DFT results

[r2SCAN] Ag2TiTeO6 [R3], at 300 K: frequency below which heat is carried (50%) = 44 cm-1, frequency below which heat is carried (90%) = 307 cm-1
[r2SCAN+rVV10] trigonal Ba₂CaTe₃ [P3̄m1], T/K = 300: frequency below which heat is carried (50%) = 48 cm-1, frequency below which heat is carried (90%) = 88 cm-1
[r2SCAN] rhombohedral AuOCl [R3̄], T/K = 600: frequency below which heat is carried (50%) = 28 cm-1, frequency below which heat is carried (90%) = 73 cm-1
[r2SCAN] half-Heusler ScNiBi, T/K = 600: frequency below which heat is carried (50%) = 60 cm-1, frequency below which heat is carried (90%) = 98 cm-1
[r2SCAN] monoclinic Dy₄B₆O₁₅ [C2/c], T/K = 300: frequency below which heat is carried (50%) = 63 cm-1, frequency below which heat is carried (90%) = 299 cm-1
[r2SCAN] monoclinic Sr₂LaSbO₆ [P2₁/c], T/K = 600: frequency below which heat is carried (50%) = 53 cm-1, frequency below which heat is carried (90%) = 204 cm-1
[r2SCAN+U] triclinic BaFe₂(PO₄)₂ [P1], T/K = 300: frequency below which heat is carried (50%) = 61 cm-1, frequency below which heat is carried (90%) = 253 cm-1
[r2SCAN+rVV10] Ba2(CN2)Cl2 [C2/m], at 300 K: frequency below which heat is carried (50%) = 45 cm-1, frequency below which heat is carried (90%) = 102 cm-1
[r2SCAN+U] perovskite TmCoO₃, T/K = 600: frequency below which heat is carried (50%) = 70 cm-1, frequency below which heat is carried (90%) = 292 cm-1
[r2SCAN] monoclinic Na₅PaS₅ [C2/m], T/K = 600: frequency below which heat is carried (50%) = 41 cm-1, frequency below which heat is carried (90%) = 137 cm-1
[r2SCAN+U] orthorhombic YMnGaO₅ [Pbam], T/K = 600: frequency below which heat is carried (50%) = 77 cm-1, frequency below which heat is carried (90%) = 223 cm-1
[r2SCAN+rVV10] orthorhombic Sr₃Te₂Se [Immm], T/K = 300: frequency below which heat is carried (50%) = 53 cm-1, frequency below which heat is carried (90%) = 99 cm-1
[r2SCAN] CaFe2O4-type BaHo₂O₄, T/K = 300: frequency below which heat is carried (50%) = 58 cm-1, frequency below which heat is carried (90%) = 134 cm-1
[r2SCAN] spinel Hf₃N₄, T/K = 300: frequency below which heat is carried (50%) = 54 cm-1, frequency below which heat is carried (90%) = 166 cm-1
[r2SCAN] rhombohedral BaSi(BO₃)₂ [R3̄], T/K = 300: frequency below which heat is carried (50%) = 89 cm-1, frequency below which heat is carried (90%) = 402 cm-1
[r2SCAN] orthorhombic Er₃O₂F₅ [Pnma], T/K = 600: frequency below which heat is carried (50%) = 54 cm-1, frequency below which heat is carried (90%) = 190 cm-1
[r2SCAN+rVV10] orthorhombic BaCaMgBi₂ [Cmc2₁], T/K = 600: frequency below which heat is carried (50%) = 34 cm-1, frequency below which heat is carried (90%) = 78 cm-1
[r2SCAN] Ca3LaRhO6 [R-3c], at 300 K: frequency below which heat is carried (50%) = 74 cm-1, frequency below which heat is carried (90%) = 288 cm-1
[r2SCAN] cubic PdP₂ [Pa3̄], T/K = 300: frequency below which heat is carried (50%) = 95 cm-1, frequency below which heat is carried (90%) = 163 cm-1
[r2SCAN+rVV10] tetragonal FeIn₂Se₄ [I4̄2m], T/K = 600: frequency below which heat is carried (50%) = 34 cm-1, frequency below which heat is carried (90%) = 63 cm-1
[r2SCAN] rhombohedral AlIrF₆ [R3̄], T/K = 300: frequency below which heat is carried (50%) = 65 cm-1, frequency below which heat is carried (90%) = 187 cm-1
[r2SCAN] B20 OsSi, T/K = 300: frequency below which heat is carried (50%) = 73 cm-1, frequency below which heat is carried (90%) = 159 cm-1
[r2SCAN+rVV10] monoclinic CuGeS₃ [P2₁/m], T/K = 300: frequency below which heat is carried (50%) = 66 cm-1, frequency below which heat is carried (90%) = 130 cm-1
[r2SCAN] cubic Ru₂ZrSi [Fm3̄m], T/K = 300: frequency below which heat is carried (50%) = 134 cm-1, frequency below which heat is carried (90%) = 220 cm-1